[RPBE//rev-vdW-DF2] Si₃H₈* → SiH₃SiH₂SiH₂* + H* on Ru/Si-terminated RuSi(110) (CsCl-type) with 7.2 Cl per nm² already adsorbed, 0.97 nm² cell (remark: not checked against measurements; the surface itself rearranges; the layer rearranges into a higher form than its reference, and a lower one may exist; it may split as it lands): reaction energy (each species adsorbed separately) = 1.34 eV
[PBEsol on r2SCAN+rVV10 geometries] a (100) superlattice of rutile TiO2 and ZrO2, 7 and 1 cation planes in turn, stress-free, space group P2, the ideal rutile cell's axes (remark: not checked against measurements; the rutile cell can't hold a distortion that may lower it): mean Born effective charge of O along a = -3.12 e, mean Born effective charge of O along b = -3.13 e, mean Born effective charge of O along c = -3.73 e
[transition-state theory on r2SCAN+rVV10] β-Si3N4(0001) with 6.0 NH2 and 6.0 NH per nm², reaction N-Zr(C5H5)(NH2)(NMe2)* + NH3 → N-Zr(C5H5)(NH2)2* + HNMe2 (co-reactant's ligand exchange; following N-H* + ZrCp(NMe2)3 → N-Zr(C5H5)(NMe2)2* + HNMe2 and then N-Zr(C5H5)(NMe2)2* + NH3 → N-Zr(C5H5)(NH2)(NMe2)* + HNMe2; the grafted Zr is bonded to one NH of the surface), 1.50 nm² cell (remark: this method missed its lab check on barriers): log10 of the rate constant of crossing the barrier in s⁻¹ (from the adsorbed state, 300 °C) = 5.4, log10 of the rate constant of crossing the barrier in s⁻¹ (from the adsorbed state, 400 °C) = 6.5
[r2SCAN with semicore states] a-In-Zn-O (cation ratio In:Zn = 1:3), O atom (bonded to 1 In and 3 Zn at 2.00 to 2.15 Å), defect-free, quenched sample 7 (remark: such values missed their lab check; a learned potential made the glass): quadrupole coupling C_Q of ¹⁷O = 3.42 MHz
[BEEF-vdW on rescaled rev-vdW-DF2 geometries] N migration at Mo(100) (toward the bulk), the most weakly bound atom of an adsorbed layer of 5.0 N atoms/nm² (4 per cell), with the others left on the surface, from its most stable site on the surface to that up to 2.15 Å deep (remark: not checked against measurements): overall barrier (without zero-point energy) = 2.44 eV
[PBEsol ΔSCF on r2SCAN+rVV10 geometries] Ru(0001) with one hcp-bound O atom per four top-layer Ru atoms (2×2 periodicity), S atom (bonded to O and 2 Cl) of intact adsorbed SOCl2, coverage 0.99 per nm² (remark: not checked against measurements; at best metastable, as a reacted form is lower): core-level S 2p3/2 binding-energy shift (relative to S bonded to O and 2 Cl in gaseous SOCl2, after adding the adsorbate-free surface's work function) = -3.28 eV
[DFT-r2SCAN] one additional Ag atom in an amorphous SiOₓ network with x = 1.5, charge -1, mean over cells' lowest sites (remark: this method missed its lab check; the glass is a bond-switching model): distance from Ag to its nearest atom = 2.35 Å
[DD-PBE0 on HSE06 geometries] monoclinic ZrO₂ [P2₁/c], complex of a tantalum-for-zirconium substitution and a calcium-for-zirconium substitution, charge 0, spin 1/2, about C1 symmetry, nucleus: O with 3 Zr at 2.06 to 2.23 Å, 2.61 Å from the atom with the most spin (remark: this charge is never the stable one): isotropic ¹⁷O hyperfine coupling a = -15.0 MHz, axial ¹⁷O hyperfine coupling b (A∥ = a + 2b) = -13.4 MHz, quadrupole coupling eQVzz/h of ¹⁷O = -1.77 MHz, net spin on the atom (in its Voronoi cell) = 0.078 electrons